| Crystal | Space group | Case | Method | Remark | Result |
|---|---|---|---|---|---|
| RuInO4 | P2/c | (001) surface, 5.2 Å film | HSE | not the ground state | surface energy per unit area 1.26 J m-2 |
| tetragonal Sc3PdGaSn | I4/mmm | - | r²SCAN | - | compression modulus 85 GPa |
| Pb2SnSe2Te | P-3m1 | Cl substituting for Te, 1 in 4 | r²SCAN | - | computed energy of the lowest unoccupied state relative to the highest occupied state 0.000 eV |
| tetragonal RuRhCo | I4mm | (110) surface plane, t_film = 9.3 Å | HSE | doubtful | WF 4.68 eV |
| monoclinic Ga5AlAs2Sb4 | Cm | - | HSE | - | computed largest eigenvalue gap in the neighborhood of the Fermi level 0.455 eV; computed energy of the lowest unoccupied state relative to the highest occupied state 0.455 eV |
| CuNi5Te8 | I-4m2 | neutral N interstitial, 28-atom cell, from the pure elements | r²SCAN | - | defect formation enthalpy ΔHf 2.85 eV |
| triclinic ScNaNbVO7 | P1 | - | GGA-PBEsol | - | ΔH_mix relative to ScNaV2O7 (C2) and ScNaNb2O7 (C2) 6.791 meV atom⁻¹ |
| tetragonal Ca2ScPt7P3 | I-4m2 | neutral vacancy on the P sublattice (V_{P}) (4-fold site), 26-atom supercell, referenced to the pure elements | HSE | doubtful: it includes the strain energy of another functional's geometry | defect formation enthalpy ΔHf 3.35 eV |
| tetragonal SnSi5C6 | P-4m2 | neutral vacancy on the C sublattice (V_{C}) (site 2 of 3), supercell of 48 atoms | MS0 | doubtful | computed largest eigenvalue gap in the neighborhood of the Fermi level 0.860 eV |
| tetragonal Sr4Mg5La | P4/mmm | (101) surface plane, t_film = 12.0 Å | r²SCAN | - | average nearest-neighbour interatomic distance 3.531 angstrom; geometric slab thickness excluding atomic radii 11.56 angstrom; shortest interatomic distance d_min 3.392 angstrom |
| tetragonal HfFeGe | P4/nmm | neutral vacancy on the Ge sublattice (V_{Ge}), supercell of 24 atoms | PBEsol+DMFT | - | highest long-lived on-site d-electron moment in the paramagnetic (PM) phase 1.051 μB; largest instantaneous d-shell moment m_inst 2.040 μB |
| Au5Ag4In3 | Cm | neutral In vacancy (next to 3 Ag, 5 Au and 4 In), 36-atom cell, from the pure elements | GGA-PBEsol | doubtful | defect formation enthalpy ΔHf 0.73 eV |